First-principles data

DFT (r2SCAN) predicts that Pm2SeO6 in P21/c has a ΔE_f of -2.50 eV atom⁻¹.
DFT (r2SCAN) gives Bi8Cu7S15 in Pm a ΔE_f of -0.31 eV atom⁻¹.
DFT (PBEsol) predicts that InNbO3 in P2/c has a ΔE_f of -2.08 eV atom⁻¹.
DFT (r2SCAN) predicts that Ti3W2N6 in Cmmm has a ΔE_f of -1.19 eV atom⁻¹.
DFT (r2SCAN) gives Zr6GeN2Te in Pmmn a ΔE_f of -1.26 eV atom⁻¹.
r²SCAN+rVV10 predicts that KBiTeS in F-43m has a ΔE_f of -0.80 eV atom⁻¹.
DFT (r2SCAN) predicts that Ru2IrPt2Au2 in Pnma has a ΔE_f of 0.01 eV atom⁻¹.
DFT (r2SCAN) gives Os5GaAl7 in I4mm a ΔE_f of -0.50 eV atom⁻¹.
hybrid DFT (HSE06) gives RbCu2NbSe2S2 in Ama2 a ΔE_f of -0.94 eV atom⁻¹.
DFT (r2SCAN) gives LuAlO3 in Pnma a ΔE_f of -3.61 eV atom⁻¹.
r²SCAN+rVV10 predicts that MoSi7Se8S8 in P1 has a ΔE_f of -0.56 eV atom⁻¹.
r²SCAN+rVV10 gives Cs2GeSe3 in Cmce a ΔE_f of -1.00 eV atom⁻¹.
hybrid DFT (HSE06) predicts that NaLa2Al3Hf2O12 in I41/acd has a ΔE_f of -3.33 eV atom⁻¹.
r²SCAN+rVV10 predicts that Ir2Sb3As3 in R-3 has a ΔE_f of -0.42 eV atom⁻¹.
r²SCAN+rVV10 predicts that WRe3ON7H4 in P3m1 has a ΔE_f of -0.49 eV atom⁻¹.
r²SCAN+rVV10 predicts that Li2PbTeO6 in Pnn2 has a ΔE_f of -1.51 eV atom⁻¹.
DFT (r2SCAN) gives Ir6BeGa4Si in P4mm a ΔE_f of -0.47 eV atom⁻¹.
DFT (r2SCAN) gives Gd6MoO12 in R-3 a ΔE_f of -3.45 eV atom⁻¹.
DFT (r2SCAN) gives Cs11NaMg2Ge16 in P21 a ΔE_f of -0.28 eV atom⁻¹.
hybrid DFT (HSE06) predicts that MoGaAl in Fdd2 has a ΔE_f of -0.17 eV atom⁻¹.
r²SCAN+rVV10 predicts that Ac2O3 in P21/m has a ΔE_f of -3.56 eV atom⁻¹.
r²SCAN+rVV10 gives CuIn2AsTe2 in I-4m2 a ΔE_f of -0.34 eV atom⁻¹.
r²SCAN+rVV10 gives Cs2ZnSnSe4 in P2/c a ΔE_f of -1.03 eV atom⁻¹.
r²SCAN+U gives CuNiVO4 in Cmcm a ΔE_f of -1.66 eV atom⁻¹.
DFT (r2SCAN) predicts that CaTi3O7 in Pnma has a ΔE_f of -3.29 eV atom⁻¹.
DFT (PBEsol) predicts that Cs2Rh2PtGe3 in Cmcm has a ΔE_f of -0.36 eV atom⁻¹.
DFT (r2SCAN) predicts that Hf3Re3N in Fd-3m has a ΔE_f of -0.86 eV atom⁻¹.
DFT (r2SCAN) gives GdAlO3 in R-3c a ΔE_f of -3.57 eV atom⁻¹. When GdAlO3 (perovskite, Pnma) is measured, the formation enthalpy is -1785 kJ/mol (298 K).
r²SCAN0 predicts that Ba35BeO36 in P3m1 has a ΔE_f of -2.72 eV atom⁻¹.
DFT (r2SCAN) gives ScNi4P3 in P4/mmm a ΔE_f of -0.83 eV atom⁻¹.
DFT (r2SCAN) gives BaCa2Cl6 in P-31m a ΔE_f of -2.78 eV atom⁻¹.
HSEsol predicts that TlMg3Cd4Zn8Se16 in P-42m has a ΔE_f of -0.85 eV atom⁻¹.